1. B1-phase Zn0.67Mg0.33O with Sc occupying 4.17% of the cation sites and 2.08% of the cation sites vacant for charge compensation, cell and ions relaxed to zero stress, single Zn29Mg16Sc2O48 SQS cell: LDA (remark: the same calculation in r2SCAN+rVV10 missed its lab check) ΔE relative to wurtzite 0.0 meV per formula unit
2. zinc and molybdenum co-doped GaN, hexagonal BN-like polymorph with planarity enforced, 25% and 8.33% of cation sites respectively, cell and ions relaxed to zero stress, single Ga32Zn12Mo4N48 SQS cell: r2SCAN (remark: not checked against measurements; an electronic state is unsure; a structure has almost no gap, so the k-mesh may be too coarse; a structure wasn't relaxed in its final electronic state) ΔE relative to wurtzite 335.0 meV per formula unit
3. rock salt Al0.75Sc0.25N with Zn on 8.33% of the cation sites and Zr on 8.33% of the cation sites, stress-free, one quasi-random Al28Sc12Zr4Zn4N48 cell: LDA (remark: the same calculation in r2SCAN+rVV10 missed its lab check) ΔE relative to wurtzite 19.3 meV per formula unit
4. gallium and yttrium co-doped AlN, hexagonal BN-like polymorph with planarity enforced, 4.17% and 4.17% of cation sites respectively, cell and ions relaxed to zero stress, single Al44Ga2Y2N48 SQS cell: r2SCAN (remark: not checked against measurements) ΔE relative to wurtzite 244.9 meV per formula unit
5. zinc blende ZnO with Na on 8.33% of the cation sites and Sc on 8.33% of the cation sites, stress-free, one quasi-random Zn40Na4Sc4O48 cell: PBEsol (remark: not checked against measurements) ΔE relative to wurtzite 14.0 meV per formula unit
6. layered hexagonal (held flat) AlN with Ca on 8.33% of the cation sites and Sn on 8.33% of the cation sites, stress-free, one quasi-random Al40Ca4Sn4N48 cell: HSE06 on r2SCAN+rVV10 geometries (remark: not checked against measurements) ΔE relative to wurtzite 241.3 meV per formula unit
7. h-BN-like bulk Zn0.67Mg0.33O (layers kept flat) with 4.17% of the cations replaced by Li and 2.08% of the O atoms removed for charge compensation, cell and ions relaxed to zero stress, single Zn30Mg16Li2O47 SQS cell: r2SCAN (remark: not checked against measurements) ΔE relative to wurtzite 36.1 meV per formula unit
8. zinc blende Zn0.67Mg0.33O with Hf on 4.17% of the cation sites and compensating vacancies on 4.17% of the cation sites, stress-free, one quasi-random Zn28Mg16Hf2O48 cell: HSE06 on r2SCAN+rVV10 geometries (remark: not checked against measurements) ΔE relative to wurtzite 41.0 meV per formula unit
9. rocksalt-structured ZnS with substitutional Mg at a cation fraction of 16.7%, cell and ions relaxed to zero stress, single Zn40Mg8S48 SQS cell: r2SCAN+rVV10 (remark: this method missed its lab check) ΔE relative to wurtzite 440.9 meV per formula unit
10. phosphorus-substituted Al0.67Sc0.33N in the layered hexagonal structure held planar, with 4.17% of anion sites occupied by P, cell and ions relaxed to zero stress, single Al32Sc16P2N46 SQS cell: HSE06 on r2SCAN+rVV10 geometries (remark: not checked against measurements) ΔE relative to wurtzite 149.2 meV per formula unit
11. rocksalt-structured ZnS with substitutional Ca at a cation fraction of 33.3%, cell and ions relaxed to zero stress, single Zn32Ca16S48 SQS cell: LDA (remark: the same calculation in r2SCAN+rVV10 missed its lab check) ΔE relative to wurtzite 134.1 meV per formula unit